Task: estimate the PET-OMAD-S (machine-learned potential) result for ZrLaSi in No. 129.
Answer: atomic volume 24 A^3/atom